Q: What does DFT (PBEsol) give for Pb2YNbO6 [Fm-3m, #225]?
A: The lowest optical phonon frequency at Γ (imaginary shown as negative) is -195.5 cm-1.

Q: What does DFT (PBE) give for SnGe [Pmma, #51] (+1.5% shear strain between [100] and [010])?
A: The lowest optical phonon frequency at Γ (imaginary shown as negative) is 48.61 cm-1.

Task: estimate the DFT (PBE) result for silicon(IV) oxide [P6_322, #182] (+2.4% biaxial strain in the (0001) plane, other dimensions held).
Answer: lowest optical phonon frequency at Γ (imaginary shown as negative) -25.96 cm-1

Task: estimate the DFT (PBE) result for a sheet of WS2 (+2% uniaxial strain in its plane, at right angles to a shortest lattice vector).
Answer: lowest optical phonon frequency at Γ (imaginary shown as negative) 283.6 cm-1